{"compound": "orthorhombic Mo1 Si4 W1", "space_group": "Cmmm", "method": "PET-OMat-S (machine-learned potential)", "bulk elastic modulus [GPa]": 209}
{"compound": "trigonal Cd1 Hg1 S2", "space_group": "P3m1", "system": "(11-20) surface plane, 8.3 Å film", "method": "PBEsol", "surface energy per unit area [J m-2]": 0.3}